Q: What does vdW-DF-cx give for an Ir_i^0 center in Ir2Al3 (space group P-3m1, #164) (45-site supercell, μ_Al at the Al-rich limit) (remark: doubtful: it includes the strain energy of another functional's geometry)?
A: The ΔEf is -0.4 eV.

Q: What does LDA give for a neutral Cu interstitial in CaCu2Zn2 (space group I4/mmm) (25-atom cell, from the pure elements) (remark: doubtful: it includes the strain energy of another functional's geometry)?
A: The ΔEf is 0.7 eV.

Task: estimate the r²SCAN+SOC result for a neutral Ta-on-Sc antisite in Ba3Sc2TaO9 (space group P-3m1) (30-atom cell, from the pure elements) (remark: doubtful: it includes the strain energy of another functional's geometry).
Answer: ΔEf -3.9 eV

Task: estimate the r²SCAN+rVV10 result for a H_i^0 center in La2O (space group P4/mmm, #123) (24-site supercell, μ_La at the La-rich limit).
Answer: ΔEf -0.8 eV

Q: What does r2SCAN give for a neutral N interstitial in In3N2P (space group P1) (24-atom cell, from the pure elements)?
A: The ΔEf is 2.3 eV.

Task: estimate the r2SCAN result for a V_Ti^0 center in TiPt6In (space group P4/mmm, #123) (vs. pure elements, 32 atoms/cell).
Answer: ΔEf 4.7 eV

Task: estimate the HSE06 result for a V_Sn^0 center (9-fold site) in LaRhSn3 (space group I4mm, #107) (vs. pure elements, 25 atoms/cell) (remark: doubtful: it includes the strain energy of another functional's geometry).
Answer: ΔEf 1.7 eV

Task: estimate the PET-OMAD-S (machine-learned potential) result for an Al_i^0 center in In3Ga3AlSb7 (space group P1, #1) (vs. pure elements, 28 atoms/cell).
Answer: ΔEf 1.4 eV

Q: What does MS2 give for a Nb_Pb^0 center in Pb2HfNbO6 (space group I4mm, #107) (vs. pure elements, 30 atoms/cell) (remark: doubtful: it includes the strain energy of another functional's geometry)?
A: The ΔEf is 0.5 eV.

Task: estimate the r2SCAN result for a neutral Ag vacancy in AuAgS4 (space group P2/c) (24-atom cell, from the pure elements).
Answer: ΔEf 0.9 eV

Q: What does LDA give for a C_i^0 center in AgGa7 (space group Fm-3m, #225) (32-site supercell, μ_Ga at the Ga-rich limit) (remark: doubtful: it includes the strain energy of another functional's geometry)?
A: The ΔEf is 2.4 eV.

Q: What does optB88-vdW give for a V_Rh^0 center in MgRh3Zn2O8 (space group R-3m, #166) (vs. pure elements, 28 atoms/cell) (remark: doubtful: it includes the strain energy of another functional's geometry)?
A: The ΔEf is 3.3 eV.